First-principles data

[MACE-MPA-0 (machine-learned potential)] tetragonal Np2Se5(001) slab (P4_2/nmc), 10.3 Å slab: surface energy per unit area = 0.40 J m-2
[MS0] BaSr (P-3m1), (10-10) surface, 11.0 Å film (remark: doubtful): DOS within ~0.2 eV of E_F = 1.699 states/eV per atom
[DFT-HSE06] monoclinic CaAu8Al4 (C2/m), In dopant on an Al site (In(Al)), 1/8 substitution: DOS within ~0.4 eV of E_F = 0.264 states/eV per atom
[SevenNet-0 (machine-learned potential)] Mo2CoNi (I4/mmm): frequency of the lowest Γ-point optical mode (negative values denote imaginary frequencies) = 80.38 1/cm
[DFT-PBEsol] orthorhombic ZrTa3Ga2(110) slab (Fmm2), 4.5 Å slab: WF = 4.08 eV
[DFT-PBEsol] hexagonal YNi3Si2 (P6_3/mmc): DOS within ~0.4 eV of E_F = 0.583 states/eV per atom
[DFT-r2SCAN] rhombohedral Ba3Mg2Al7 (R-3m), Hg dopant on an Al site (Hg(Al)) (6-fold site), 1/28 substitution: length of lattice vector a = 6.019 Å, mean dopant–neighbour distance over the 6 closest atoms = 3.024 Å, volumetric strain based on volume per atom = 0.418 %
[DFT-r2SCAN] K5F4Cl (R-3m): length of lattice vector a = 3.892 Å, cell parameter along the c axis = 47.73 Å